Simulation summary

## trigonal BaAlP2O8 (P-3m1), neutral H interstitial, 36 atoms per supercell
HSE06 hybrid DFT results
density of electronic states g(E) within roughly 0.4 eV on either side of the Fermi level: 0.349 states/eV per atom

## orthorhombic Ca2CoC2N2 (Ibam), Ga substitutional on Co, substitution level 1/4
DFT (PBEsol) results
density of electronic states g(E) within roughly 0.4 eV on either side of the Fermi level: 0.236 states/eV per atom

## WPt5 (Cmmm)
r2SCAN-L results
density of electronic states g(E) within roughly 0.2 eV on either side of the Fermi level: 0.903 states/eV per atom

## HfVS2Te2 (P2/m)
PET-OMat-S (machine-learned potential) results
remark: doubtful: it includes the strain energy of another functional's geometry
enthalpy of formation: -0.8 eV/atom

## Ba-In-Bi compound Ba3In2Bi4, (010)-oriented film, thickness t ≈ 7 Å (ordered-cell indices), Tl substitution at the outermost In sites
DFT (PBEsol) results
density of electronic states g(E) within roughly 0.2 eV on either side of the Fermi level: 0.334 states/eV per atom

## Cr3Si-type Mo3Sn, Ga substitutional on Sn, substitution level 1/8
HSE06 hybrid DFT results
density of electronic states g(E) within roughly 0.4 eV on either side of the Fermi level: 0.447 states/eV per atom

## cinnabar-type cadmium(II) telluride, Mo substitutional on Cd, substitution level 1/12
r2SCAN meta-GGA results
substitution energy: 2.7 eV

## tetragonal Ba-Ca-Mg compound Ba2CaMg3 (P4/mmm)
HSE06 hybrid DFT results
density of electronic states g(E) within roughly 0.4 eV on either side of the Fermi level: 0.772 states/eV per atom

## (1 1 0) monoclinic PbCO2Cl surface (C2/m), thickness t = 8.3 Å
BLYP results
remark: doubtful: it includes the strain energy of another functional's geometry
surface energy σ: 0.0 J m-2

## monoclinic strontium calcium gallium phosphide SrCa5Ga4P8 (C2)
r2SCAN+D3(BJ) results
remark: doubtful: it includes the strain energy of another functional's geometry
alloy formation enthalpy from the C2/c parent compounds Sr3Ga2P4 and Ca3Ga2P4: 17.21 meV/atom

## orthorhombic lead tin sulfide Pb3SnS4 (Amm2)
TASK results
calculated widest band gap in the vicinity of the Fermi level: 1.573 eV
calculated energy of the lowest unoccupied state relative to the highest occupied state: 1.573 eV

## D019 WIr3 (P63/mmc), (10-10) surface, 4.8 Å film
HSE06 hybrid DFT results
vacuum work function: 5.0 eV

## orthorhombic tantalum cobalt telluride TaCoTe5 (Cmcm), two-dimensional crystal, 1L
r2SCAN meta-GGA results
vacuum work function: 5.0 eV

## tetragonal zirconium cobalt phosphide Zr4CoP (P4/mcc)
r2SCAN meta-GGA results
cell length a: 6.380 Å
length of lattice vector c: 5.465 Å

## monoclinic PtSSe (Pm), two-dimensional crystal, 1L
TM results
CBM depth below vacuum: 4.4 eV

## tetragonal Nb-Fe-Pt-Sn compound Nb2FePtSn2 (I-42d)
vdW-DF3-opt2 results
calculated electronic band gap: 0.5 eV

## monoclinic In3Al5P6As2 (Pm), Hg substitutional on In (site 2 of 3), substitution level 1/6
r2SCAN+rVV10 results
remark: doubtful: it includes the strain energy of another functional's geometry
substitution energy: 1.8 eV

## ScSeCl (Pmmn), sheet, 1 layer
r2SCAN+D3(BJ) results
VBM depth below vacuum: 6.3 eV

## rhombohedral Li2TiTeO6 (R3), Na substitutional on Li (3-fold site), substitution level 1/8
HSE06 hybrid DFT results
remark: doubtful: it includes the strain energy of another functional's geometry
substitution energy: 1.0 eV

## (1 1 0) cubic Sc-Rh-Cu-Al compound ScRhCuAl surface (F-43m), thickness t = 8.7 Å
HISS results
density of electronic states g(E) within roughly 0.2 eV on either side of the Fermi level: 0.420 states/eV per atom

## tetragonal Sr-Au compound Sr2Au (I4/mcm), Li substitutional on Au, substitution level 1/8
r2SCAN meta-GGA results
substitution energy: 1.7 eV

## orthorhombic AgCu2PS4 (Pmn2_1), Ni substitutional on Ag, substitution level 1/4
vdW-DF2 results
remark: doubtful: it includes the strain energy of another functional's geometry
substitution energy: 0.4 eV

## (1 0 0) orthorhombic yttrium tungsten nitride YWN3 surface (Ama2), thickness t = 7.5 Å
DFT-LDA results
remark: doubtful: it includes the strain energy of another functional's geometry
surface energy σ: 1.6 J m-2

## (1 1 0) monoclinic CuGaOS surface (P2_1/c), thickness t = 8.9 Å
HSE06 hybrid DFT results
average nearest-neighbor distance: 2.017 Å
slab thickness between the outermost nuclei: 8.113 Å
smallest interatomic separation: 1.756 Å

## (1 0 0) orthorhombic magnesium cadmium zinc sulfide MgCd2Zn2S5 surface (Imm2), thickness t = 7.9 Å
HISS+SOC results
CBM depth below vacuum: 3.5 eV

## SrLa4Ag5, (110) film, about 8 Å thick, with Cd for the outermost Ag
DFT (PBEsol) results
vacuum work function: 3.3 eV

## monoclinic GeSi2 (Pm), B substitutional on Si (site 4 of 8), substitution level 1/16
r2SCAN meta-GGA results
cell length a: 6.653 Å
lattice parameter b: 3.847 Å
length of lattice vector c: 9.469 Å
mean dopant–neighbour distance over the 4 closest atoms: 2.119 Å
relative variation of the volume per atom: -3.465 %

## orthorhombic WMoSeTe3 (Pmm2), neutral missing W atom (next to 2 Se and 4 Te), 24-atom supercell, referenced to the pure elements
PET-MAD-S 1.6 (machine-learned potential) results
remark: doubtful: it includes the strain energy of another functional's geometry
E_form: 2.7 eV

## (10-10) hexagonal Sr-Pd-Ga compound SrPd2Ga surface (P6_3/mmc), thickness t = 7.5 Å
HSEsol results
vacuum work function: 3.3 eV

## (10-10) trigonal Pt-Ag compound Pt8Ag surface (P-31m), thickness t = 8.3 Å
r2SCAN+rVV10 results
remark: doubtful: it includes the strain energy of another functional's geometry
surface energy σ: 2.5 J m-2

## (1 0 0) tetragonal Y-Pd compound Y3Pd2 surface (P4/mbm), thickness t = 7.7 Å
optB88-vdW results
vacuum work function: 3.4 eV

## LaCe2Sn3Bi6 (C2/m)
DFT (PBEsol) results
enthalpy of formation: -0.5 eV/atom